Computed values

Within DFT-HSE06, trigonal yttrium oxysulfide is found to have a computed energy gap of 4.21 eV. Experiment gives it a band gap of 4.7 eV.
Na<sub>4</sub>Be<sub>3</sub>P<sub>3</sub>Br (P-6m2) was studied in r2SCAN+rVV10, where its net magnetization equals 0.00 μ_B/atom.
BaGe<sub>3</sub> (P6<sub>3</sub>/mmc) (wavelength: 633, thickness: 10) was studied in PBEsol, from the optical spectrum, where its plasma frequency of the Drude term equals 5.63 eV.
KNa(NO<sub>2</sub>)<sub>2</sub> (C2/m) (compare: mixture) was studied in RPBE against the same mixture, where its RPBE energy relative to the mixture of competing phases equals 2 meV per atom.
Within DFT-HSE06, Tl<sub>3</sub>(CO<sub>3</sub>)F (P6<sub>3</sub>/m) is found to have a computed smallest valence-to-conduction band separation at the same k-point of 4.00 eV.
Within DFT-r2SCAN, ammonia gallane (Cmc2<sub>1</sub>) is found to have an electric field gradient V<sub>zz</sub> at the Ga site of 16.59 10²¹ V/m², an EFG asymmetry parameter η at Ga of 0.03, a ν<sub>NQR</sub>(⁶⁹Ga) of 34.30 MHz and a ⁶⁹Ga quadrupolar coupling constant C<sub>Q</sub> of 68.58 MHz.
Tl<sub>3</sub>SbO<sub>4</sub> (P6<sub>3</sub>) was studied in G0W0 with spin-orbit coupling, where its computed energy gap equals 3.92 eV.
Within DFT-HSE06, Bi<sub>3</sub>O<sub>2</sub>S<sub>2</sub>Cl (P4/nmm) is found to have a computed smallest valence-to-conduction band separation at the same k-point of 1.28 eV.
lutetium bromide (R-3) was studied in optB86b-vdW, where its mean atomic volume equals 32.5 Å3/atom.
Within DFT-r2SCAN, Sc<sub>3</sub>TcAl<sub>3</sub>Ge<sub>2</sub> (P-62m) is found to have a formation energy ΔE<sub>cp</sub> relative to the most competing phases of 15 meV per atom and a density of states at the Fermi level of 0.42 per eV per atom.
LiAl<sub>3</sub> (P6<sub>3</sub>/mmc) was studied in DFT-PBEsol, where its net magnetization equals 0.00 μ_B/atom.
Within DFT-PBEsol, Y<sub>3</sub>CS<sub>2</sub> (P-3m1) is found to have a line resistivity at 8 nm linewidth and 300 K (square cross-section) of 47.0 μΩ·cm.
Within DFT-r2SCAN, Ti4ZnInC2 (P-6m2) is found to have a mean atomic volume of 14.5 Å3/atom.
CsSm2CuSe4 (Cmcm) was studied in DFT-HSE06 (remark: 4f levels left out), where its computed energy gap equals 1.69 eV.
ScRu<sub>2</sub> (Fd-3m) was studied in DFT-r2SCAN, where its ΔH<sub>f</sub> equals -0.37 eV per atom.
La4MgO6Te (P4/mmm) was studied in DFT-r2SCAN, where its electronic part of the relative permittivity at the r²SCAN level equals 5.26.